Task: estimate the DFT (r2SCAN) result for Zr2Nb2Ge3 [C2/m].
Answer: density of states N(E) averaged over approximately EF ± 0.2 eV 0.402 states/eV per atom

Q: What does hybrid DFT (HSE06) give for NbReS3Se [P3m1]?
A: The density of states N(E) averaged over approximately EF ± 0.2 eV is 0.314 states/eV per atom, the spin polarization near the Fermi level is 1.64 % and the maximum local spin moment is 0.637 μB.

Task: estimate the DFT (r2SCAN) result for Zr3Ru3Ge2Si [P-62m].
Answer: density of states N(E) averaged over approximately EF ± 0.2 eV 0.415 states/eV per atom

Q: What does PBEsol+SOC give for Nb2Ru [P-3m1]?
A: The density of states N(E) averaged over approximately EF ± 0.2 eV is 0.489 states/eV per atom.

Q: What does DFT (r2SCAN) give for WTi2S6 [P-31m]?
A: The density of states N(E) averaged over approximately EF ± 0.2 eV is 0.214 states/eV per atom and the maximum local spin moment is 1.181 μB.

Task: estimate the DFT (r2SCAN) result for V5Mo [P-3m1].
Answer: density of states N(E) averaged over approximately EF ± 0.2 eV 1.404 states/eV per atom, G_Hill 37.36 GPa, VRH-averaged elastic modulus E 105.7 GPa, stiffness matrix element C11 251.6 GPa, stiffness matrix element C12 175.9 GPa and stiffness matrix element C13 193.5 GPa

Task: estimate the DFT-PBEsol result for Ca2HfNb3Ir4 [C222] (at 4 GPa).
Answer: density of states N(E) averaged over approximately EF ± 0.2 eV 0.376 states/eV per atom

Task: estimate the v2-sregTM result for Ti5TaSb2 [P-4m2] (+1% uniaxial strain along [001]) (remark: doubtful: the average over energy may be far from the value at the Fermi level itself, and can even change the other way).
Answer: density of states N(E) averaged over approximately EF ± 0.2 eV 1.555 states/eV per atom

Task: estimate the rSCAN result for TiRh4Al5 [P4/mmm].
Answer: density of states N(E) averaged over approximately EF ± 0.2 eV 0.324 states/eV per atom

Task: estimate the DFT-PBEsol result for VSi4C5 [R3m].
Answer: density of states N(E) averaged over approximately EF ± 0.2 eV 0.236 states/eV per atom, spin polarization near the Fermi level -25.79 % and maximum local spin moment 0.366 μB

Q: What does hybrid DFT (HSE06) give for NbPt2SSe5 [P3m1]?
A: The density of states N(E) averaged over approximately EF ± 0.2 eV is 0.165 states/eV per atom.

Task: estimate the hybrid DFT (HSE06) result for V7Ru [I4/mmm] (-3% [001] uniaxial strain).
Answer: density of states N(E) averaged over approximately EF ± 0.2 eV 0.750 states/eV per atom, E(ε) − E(0) 4.700 meV/atom and stress along the uniaxial loading direction (positive for tension) -4.578 GPa